DFT results

At the r²SCAN level, the (100) surface plane of tetragonal Os₂GdSi₂ (I4/mmm, No. 139) (d_slab = 4.1 Å) shows a net magnetization of 1.6 Bohr magnetons per atom.
According to r²SCAN, a neutral Te vacancy (V_Te) (site 2 of 2) in triclinic Ge₃SSeTe (P1, No. 1) (36-atom cell, chemical potentials of the pure elements) has a defect formation enthalpy ΔH_f of 1.3 eV.
At the SevenNet-l3i5+D3(BJ) (machine-learned potential) level, Ge substituting for Ga (Ge_Ga) in trigonal GaAgP₂Se₆ (P3̄1c, No. 163) (sublattice concentration 1/4) shows a substitution energy of 0.8 eV.
At the r²SCAN level, tetragonal Co₁₂WTa₂ (I4/m, No. 87) (remark: doubtful: it includes the strain energy of another functional's geometry) shows an enthalpy of mixing ΔH_mix from the I4/m end members TaCo₄ and WCo₄ of -2.423 meV/atom.
According to GAM, monoclinic Zn₃SeTe₂ (Cc, No. 9) has a hole conductivity effective mass (directional harmonic mean) of 0.254 mₑ.
According to r2SCAN+D3(BJ), Cl substituting for Se (site 3 of 3) in Sb4Se3 (C2/m) (1 in 18) has a substitution energy of -0.1 eV.
According to GGA-PBEsol, the (100) surface plane of tetragonal Ni₂Pt₄CoFe (I4/mmm, No. 139) (d_slab = 3.8 Å) has a density of states within about 0.2 eV of the Fermi energy of 1.513 states/eV per atom, a spin polarization near E_F of -59.92 % and a max. atomic spin moment m_s of 3.148 μ_B.
At the HSE level, rhombohedral In₃MgSr₄ (R3̄m, No. 166) shows a compression modulus of 27 GPa.
According to HSE, the (11-20) surface of InGa4NAs4 (R3m) (3.9 Å film) has a calculated lowest direct bandgap of 2.683 eV.
According to GGA-PBEsol, a neutral As vacancy (V_As) (site 6 of 8) in monoclinic Al₄Ga₃InAs₈ (Pm, No. 6) (64-atom simulation cell) (remark: doubtful) has a total magnetic moment per cell of 0.250 μ_B and a max. atomic spin moment m_s of 0.025 μ_B.
At the r²SCAN level, rhombohedral Pt₂V₃Ti₃ (R32, No. 155) shows a compression modulus of 202 GPa.
At the TM level, a (100) film of Ba3Sr2Pt (about 9 Å thick (on the ordered crystal's own axes)) shows a WF of 2.5 eV.
According to LAK, the (112̄0) surface plane of trigonal FeMgRb₂H₆ (P3̄m1, No. 164) (d_slab = 6.0 Å) has a calculated lowest direct bandgap of 1.191 eV.
According to WC, the (001) surface plane of orthorhombic RuV₃ (Cmcm, No. 63) (d_slab = 6.3 Å) has a density of states within about 0.2 eV of the Fermi energy of 1.318 states/eV per atom.
According to HSE, trigonal Zr₂O (P3̄m1, No. 164) has a density of states within about 0.2 eV of the Fermi energy of 0.241 states/eV per atom and a mean magnitude of the group velocity on the Fermi surface of 6.830 10⁵ m/s.
According to HSE, the (100) surface plane of monoclinic Ni₈Pt₂Fe (C2/m, No. 12) (d_slab = 6.2 Å) has a net magnetization of 1.0 Bohr magnetons per atom.
According to GGA-PBEsol, a neutral I vacancy (V_I) in a sheet of UNI (24-atom simulation cell) has a vertical distance between the top and bottom atoms of 6.145 angstrom, an average nearest-neighbor outward relaxation at the defect site of 0.001 angstrom and a greatest distance moved by any host atom of 0.059 angstrom.
According to HSE, the (110) surface plane of monoclinic Ca₂Ta₂O₇ (calcium pyrotantalate) (C2/m, No. 12) (d_slab = 5.4 Å) has a mean NN distance of 1.922 angstrom, a film thickness measured between the outermost atomic centers of 4.524 angstrom and a minimum distance between any two atoms of 1.827 angstrom.
According to r2SCAN+D3(BJ), the (110) surface plane of cubic ZnRhSb (F4̄3m, No. 216) (d_slab = 8.6 Å) has a WF of 4.6 eV.
According to MGGAC, the (110) surface of Nb2CrMn (Fm-3m) (6.5 Å film) has a net magnetization of 0.7 Bohr magnetons per atom.
At the LDA level, tetragonal Y₅SiSe₄ (I4/m, No. 87) shows a density of states within about 0.2 eV of the Fermi energy of 0.424 states/eV per atom.
According to HSE, a neutral Pt self-interstitial (Ptᵢ) in trigonal PbPtAsO₆ (P312, No. 149) (27-atom simulation cell) has a density of states within about 0.4 eV of the Fermi energy of 0.165 states/eV per atom.
At the SevenNet-l3i5 (machine-learned potential) level, Hg substituting for Zn (Hg_Zn) in tetragonal AlZn₄Cu₄ (I4/mmm, No. 139) (sublattice concentration 1/12) shows a substitution energy of 0.9 eV.
According to GGA-PBEsol, the (0001) surface of Au (Fm-3m) (9.8 Å film) has a WF of 5.3 eV. As measured, Au (Fm-3m) has a work function of 5.1 eV (approximate).